Simulation summary

[DFT-r2SCAN] LiFe2Pd4Cu (R-3m, rhombohedral): net magnetization = 0.97 Bohr magnetons per atom